Computed values

Compound	Space group	Case	Functional	Vacuum work function [eV]
Nb-W compound NbW3	Fm-3m	(110) facet, slab thickness = 9.0 Å	HSE06	4.71